We ran DFT-PBEsol on inverse Heusler Fe2CoSi [F-43m] (+3% biaxial strain in the (001) plane) and found that its ρ is 7.601 g cm⁻³, its average distance from each atom to its closest neighbor is 2.418 Å, its shortest Co–neighbor distance in the first coordination shell is 2.418 Å, its d_max from Co to its first coordination shell is 2.418 Å and its strain along the (001) plane normal is -3.339 %.